r2SCAN run on AgF4Rh (C2/c, #15) finished: me* (6° from [001]) = 2.0 mₑ, effective mass of conduction electrons along a direction inclined 6° to the reciprocal lattice vector a* = 3.1 mₑ, electron effective mass along the b axis = 4.3 mₑ
r2SCAN run on LiTiO(PO4) (Pnma) finished: electron effective mass along the b axis = 8.9 mₑ, c-axis electron effective mass = 18 mₑ, electron effective mass along a = 19 mₑ
r2SCAN run on Ba2MgF6 (I4/mmm) finished: ab-plane effective electron mass = 0.58 mₑ, c-axis electron effective mass = 0.98 mₑ
r²SCAN+rVV10 run on Br2CeTe2 (C2/m, #12) finished: electron effective mass along a direction 4° from [101] = 0.50 mₑ, electron effective mass along a direction 4° from [10−1] = 15 mₑ, electron effective mass along the b axis = 20 mₑ